triclinic C23H12F3NO6S4 (P-1, triclinic) by rVV10 -> ΔEf -0.38 eV/atom
rhombohedral PbSiC2 (R3m, rhombohedral) by rev-vdW-DF2 -> ΔEf 0.92 eV/atom